Simulation summary

compound & space group & case & theory & remark & conduction band minimum below the vacuum level [eV] \\
\hline
CdGa2HfO6 & P-3m1, trigonal & (11-20)-oriented surface, 3.4-Å-thick slab & HISS & - & 3.4 \\
CdAlSbS & R3m, rhombohedral & (11-20)-oriented surface, 10.6-Å-thick slab & HISS & - & 3.6 \\
ferberite (FeWO4) & - & (001)-oriented surface, 9.8-Å-thick slab & DFT (PBEsol) & doubtful: this method may have relaxed the cell to another structure than the given one & 5.9 \\
Ca3Ga2O6 & I4/mmm, tetragonal & (101)-oriented surface, 11.1-Å-thick slab & r2SCAN meta-GGA & - & 3.0 \\
Li2SnF6 & P42/mnm, tetragonal & (001)-oriented surface, 13.8-Å-thick slab & HSE06 hybrid DFT & - & 2.6 \\
Cs2VOF5 & I4mm, tetragonal & (100)-oriented surface, 9.3-Å-thick slab & optPBE-vdW & - & 5.2 \\
Ag2CdSiS3Se & Cm, monoclinic & (010)-oriented surface, 11.7-Å-thick slab & MS0 & - & 4.3 \\
CsNa5Bi2 & P3m1, trigonal & (11-20)-oriented surface, 5.4-Å-thick slab & DFT-LDA & - & 1.9 \\
orange HgI2 & I41/amd, tetragonal & freestanding sheet, 1 ML & DFT-LDA & - & 4.5 \\
RbSb & P212121, orthorhombic & (100)-oriented surface, 10.8-Å-thick slab & DFT (PBEsol) & - & 2.9 \\
PdZnF6 & R-3, rhombohedral & (11-20)-oriented surface, 12.5-Å-thick slab & r2SCAN meta-GGA & - & 7.9 \\
Na2AgCl3 & Immm & (001) surface, 11.7 Å film & PBEsol+D3(BJ) & - & 2.1 \\
FrPbCO3F & P-6m2, hexagonal & (11-20)-oriented surface, 13.5-Å-thick slab & r2SCAN+rVV10 & - & 1.8 \\
YAlCO & R-3m, rhombohedral & (11-20)-oriented surface, 6.9-Å-thick slab & HSE06 hybrid DFT & - & 1.7 \\
RbK2I3 & P-3m1, trigonal & (11-20)-oriented surface, 12.6-Å-thick slab & DFT (PBEsol) & - & 1.8 \\
GeSi4 & I41/amd, tetragonal & (001)-oriented surface, d_slab = 6.8 Å, hydrogen termination & MS1 & - & 3.3 \\